Se10 Sn3 Ti2 (P-1, triclinic), Al substitutional on Sn (site 2 of 2), 1 in 6; PET-OMat-S (machine-learned potential) (remark: doubtful: it includes the strain energy of another functional's geometry); substitution energy: -0.83 eV